First-principles data

We ran optB88-vdW on La2PdRh (Pm) (remark: doubtful: it includes the strain energy of another functional's geometry) and found that its energy of mixing ΔE_mix (reference states: LaRh and LaPd, both in space group Cmcm) is -15.97 meV per atom.